Q: What does r²SCAN give for the (10-14) face of Mn3FeCo4Sb2 [R-3m]?
A: The work function φ is 3.82 eV.

Q: What does r²SCAN give for TiRe24Ga4 [I-43m] (face: (1 0 0))?
A: The weighted surface energy of the Wulff shape is 2.73 J m⁻², the fraction of the Wulff shape covered by the predominant {hkl} family is 54 %, the flatness of the Wulff construction is 1, the elongation of the equilibrium morphology is 1, the sphericity Ψ of the equilibrium particle shape is 0.94 and the formation energy at a particle size of 5 nm is 0.292 eV per atom.

Task: estimate the r²SCAN result for Na2NbSi4O11 [I4/m] (remark: the magnetic order is undecided).
Answer: largest atomic magnetic moment 0.46 Bohr magnetons, μ_0M_s 0.00 T and lowest energy among non-FM spin configurations, referenced to FM 0.0 meV per magnetic atom

Q: What does r²SCAN+rVV10 give for Ga2WN4 [R-3]?
A: The elastic shear modulus is 54 GPa and the Young's modulus E is 147 GPa.

Q: What does PBEsol give for the (10-17) face of Pb4PtIr3O14 [R-3m]?
A: The surface formation energy is 1.20 J m⁻².

Q: What does learned potential, on a structure that it relaxed and DFT didn't give for the (110) face of TiRuCl6 [Fdd2]?
A: The MLIP adsorption energy of H (MLIP-relaxed structure, no DFT relaxation) is 0.26 eV, the MLIP adsorption energy of CO at the MLIP-relaxed geometry, without DFT relaxation is -1.66 eV and the MLIP adsorption energy of N2 at the MLIP-relaxed geometry, without DFT relaxation is -0.55 eV.

Task: estimate the r²SCAN result for MnIr3 [Pm-3m].
Answer: E_f -0.22 eV per atom

Task: estimate the r²SCAN+rVV10 result for Ba2TiGeO6 [Pm-3m].
Answer: E_f -2.96 eV per atom

Task: estimate the HSE06 result for Na6Zn3Si3Se8S4 [I-42m].
Answer: calculated E_gap 3.28 eV

Q: What does G0W0 with spin-orbit coupling give for ZrGe8Si3Se24 [P1]?
A: The calculated E_gap is 2.38 eV.

Q: What does PBEsol give for CoBe4Si [F-43m]?
A: The crystallographic density Dx is 4.08 g/cm³, the energy above the convex hull of competing phases is 12 meV per atom and the density of states at the Fermi level is 0.29 per eV per atom.

Task: estimate the derived from HSE06, and from the study of a defect (r²SCAN, against HSE06's band edges, with one trapped carrier's self-interaction removed) result for Be_{Al} in Cs3RbTlAl3S8 [Cc].
Answer: ΔE between dopant acceptor level EA and nearest band edge 1.37 eV

Task: estimate the r²SCAN+rVV10 result for NaCa4GaAs2Te3 [P2_1/c].
Answer: volume per atom 27.9 Å3/atom

Task: estimate the r²SCAN result for the (0001) face of Ba7Ta6O21 [P6_3/mmc] (remark: on (0001), next to O and Ta).
Answer: EFS(H2 dissociation, adjacent fragments, r²SCAN) 1.82 eV

Q: What does r²SCAN give for the (100) face of Y4Ir3 [I-43d]?
A: The surface formation energy is 1.30 J m⁻².

Q: What does r²SCAN give for Ti2GaAl [P4/mmm]?
A: The elastic shear modulus is 80 GPa and the Young's modulus E is 198 GPa.